First-principles data

Al(CH3)2Cl(ads) → Al(CH3)2(ads) + Cl(ads) on RhAl(110) with mixed Al/Rh termination / r²SCAN+rVV10//rev-vdW-DF2 (remark: this method puts whole depositions too far uphill) / energy change of the surface reaction, each species adsorbed on its own: -0.01 eV